Computed values

We ran DFT-PBE on TiVSi4 (F222) and found that its length of lattice vector a is 4.692 Å, its cell parameter along the b axis is 8.125 Å, its lattice constant c is 8.460 Å, its density ρ is 4.349 g/cm³, its average nearest-neighbor distance is 2.502 Å and its minimum interatomic distance is 2.491 Å.